DFT results

Compound & Space group & Case & Method & Remark & Mean Fermi velocity [×10⁵ m/s] \\
\hline
skutterudite LaRu$_{4}$Sb$_{12}$ & - & cell and coordinates from the r²SCAN meta-GGA & r2SCAN & - & 2.69 \\
NbBe$_{2}$ & Fd$\bar{3}$m, No. 227 & cell and coordinates from the r²SCAN meta-GGA & HSE06 & - & 4.85 \\
AuAl & P2$_{1}$/m, No. 11 & relaxed using the r2SCAN functional, b the shortest axis and c the longest & LAK & - & 11.8 \\
yttrium tetraboride & P4/mbm, No. 127 & cell and coordinates from the r²SCAN meta-GGA & r2SCAN + spin-orbit coupling & - & 6.99 \\
Y3In5 & Cmcm & r2SCAN structure, axes b < a < c & HSE06 & - & 5.64 \\
HfCoP & Pnma & r2SCAN structure, axes b < a < c & LAK & its Fermi surface is small, so slight doping could change this greatly & 2.67 \\
B2 LiTl & - & cell and coordinates from the r²SCAN meta-GGA & r2SCAN & - & 14.1 \\
LaAl$_{2}$Ge$_{2}$ & P$\bar{3}$m1, No. 164 & cell and coordinates from the r²SCAN meta-GGA & HSE06 & - & 8.12 \\